Computed values

We ran r²SCAN on platinum indium bismuth telluride (Pt₄InBi₂Te) in P-6m2, no. 187 and found that its formation energy is -0.35 eV atom⁻¹. When indium molybdenum sulfide (InMoS₂) in R-3m, no. 166 is calculated with r2SCAN+rVV10, the calculated bandgap is 0.00 eV.